- H-terminated Si(111) with an additional 6.9 H per nm², recoil ejection of H from the surface, outermost H coordinated to 1 Si of the surface, kicked straight out along the normal, lateral cell area 1.15 nm², 0 K: DFT (r2SCAN) (remark: Bader's method divides the host's own bonds unreliably) average Bader charge on the bonded Si neighbours prior to recoil 1.91 e